DFT results

Within rev-vdW-DF2, the reaction Ru(MeCp)2* + O* → Ru(cyclo[C(CH2)CHCHCHCH])(MeCp)* + OH* on Ru(0001) precovered with 7.5 O per nm² (simulation cell of 1.59 nm² in the surface plane) (remark: this method missed its lab check on clean surfaces' barriers; the clean surface's cell may differ in width) is found to have a ΔETS relative to the clean surface (gas-phase reference for both) of 0.81 eV.

the reaction AlH(CH3)2* → Al(CH3)2* + H* on Al-terminated θ-CuAl2(001) precovered with 9.6 Cl per nm² (1.46 nm² cell) was studied in r2SCAN+rVV10//rev-vdW-DF2 (remark: the same calculation in rev-vdW-DF2 missed its lab check on clean surfaces' barriers; the layer has a lower arrangement that the search missed; the surface itself rearranges; the layer rearranges into a higher form than its reference, and a lower one may exist; may include a further rebuilding of the surface; it binds differently on the clean surface), where its ΔETS relative to the clean surface (gas-phase reference for both) equals -0.01 eV.

Within r2SCAN+rVV10//rev-vdW-DF2, the formation of Co(PF₃)₄* and H* from CoH(PF₃)₄* on the Co/Si-terminated CoSi(100) slab with Cl preadsorbed at an areal density of 6.4 nm⁻² (simulation cell of 1.56 nm² in the surface plane) (remark: the same calculation in rev-vdW-DF2 missed its lab check on clean surfaces' barriers; the slab's lower magnetic state isn't used; the clean surface's value is doubtful) is found to have a ΔETS relative to the clean surface (gas-phase reference for both) of 1.13 eV.

the reaction Ni(cyclo[C(CHCH3)CHCHCHCH])* → Ni* + cyclo[C(CHCH3)CHCHCHCH]* on Ni-terminated δ-Ni2Si(100) (axes b < a < c) precovered with 15.3 Si per nm² (simulation cell of 1.05 nm² in the surface plane) was studied in r2SCAN+rVV10//rev-vdW-DF2 (remark: the same calculation in rev-vdW-DF2 missed its lab check on clean surfaces' barriers; the saddle has no imaginary mode on a rigid slab; DFT didn't follow the whole path; the saddle is mainly another motion than the bond's breaking; it binds differently on the clean surface), where its ΔETS relative to the clean surface (gas-phase reference for both) equals 0.64 eV.